When Ni<sub>Hf</sub> in m-HfO<sub>2</sub> (charge -2, spin 1, about C1 symmetry, nucleus: Ni with 4 O at 1.97 to 2.20 Å, part of the defect and with the most spin) is calculated with r²SCAN on HSE06 geometries, the net spin on the atom (in its Voronoi cell) is 1.706 electrons.

When the band of the Ge-H stretch of GeH3 bonded to Ge (one mode per cell) at the reacting site before the step GeH3* → GeH* + H2(g) (at two bonded surface atoms (Ge-GeH3 and Ge-H)) on otherwise hydrogen-terminated Si(110) surface (1.3 nm² surface cell) is calculated with r²SCAN+rVV10, the harmonic wavenumber is 2167 cm-1, the anharmonic wavenumber (Morse estimate) is 2091 cm-1 and the harmonic wavenumber with D in place of H is 1544 cm-1.

We ran r²SCAN+rVV10 on HfCl4 adsorbed on a full inhibitor layer of hexanethiol (bound by HexSH → C6H13S* + ½ H2; 6.1 per nm²) on bare Cu(111) (1.48 nm² cell) (remark: not checked against measurements) and found that its molecular adsorption energy (negative if bound) is -0.30 eV.

When the reaction HfCp(NMe2)3 → C11H22HfN3* + H* (by C-H scission; HfCp(NMe2)3 = (cyclopentadienyl)tris(dimethylamido)hafnium) at a full inhibitor layer of benzaldehyde (bound by benzaldehyde → C7H5O* + ½ H2; 2.0 per nm²) on bare tungsten(110) (at a gas pressure of 10 Pa, in a 1.48 nm² simulation cell) is calculated with transition-state theory on r²SCAN+rVV10 (remark: not checked against measurements; an unconfirmed saddle; with estimated vibrations), the Arrhenius activation energy of the reaction from the adsorbed state (250 °C) is 0.72 eV, the log10 of the prefactor of the reaction from the adsorbed state in s⁻¹ (250 °C) is 8.2, the log10 of the rate constant of the reaction from the adsorbed state in s⁻¹ (250 °C) is 1.3 and the log10 of the reaction probability per collision (250 °C) is -9.3.

When the reaction Ir(EtCp)(chd)* → Ir(cyclo[CH2CHCHCHCHCH])(EtCp)* + H* on Ir(111) precovered with 7.4 O per nm² (1.61 nm² cell, chd: 1,3-cyclohexadiene) is calculated with harmonic transition-state theory on rev-vdW-DF2 (remark: this method missed its lab check on clean surfaces' barriers; any barrier to entering the layer is left out; may be too fast, as any rise to the separated fragments isn't counted), the log10 of the reaction probability per collision from the gas (300 °C, if the layer doesn't block it) is 0.0.

When RhB (space group P6<sub>3</sub>/mmc, no. 194) (structure optimized with r2SCAN) is calculated with r²SCAN + spin-orbit coupling, the mean Fermi velocity is 8.64 ×10⁵ m/s.

When N on O's site in amorphous Ga2O3 (at an O site originally bonded to Ga at 1.82 Å, Ga at 1.84 Å, Ga at 1.89 Å, Fermi level at the conduction band minimum, against ½N2 and ½O2) is calculated with DD-PBE0 (remark: a learned potential made the glass; not checked against measurements, and a related check on crystals missed; one site in one model), the formation energy (charge +1) is 6.28 eV and the formation energy (charge -1) is 2.78 eV.

When Y2Ni12P7 (space group P-6) (r2SCAN structure) is calculated with HSE06, the mean Fermi velocity is 3.56 ×10⁵ m/s.